First-principles data

cinnabar HgTe, Se dopant on a Te site, 1 in 12 / PET-OMAD-S (machine-learned potential) / substitutional energy: -0.11 eV
SnSSe (space group Cm) / PBE+D3(BJ) / formation energy per atom: -0.46 eV atom⁻¹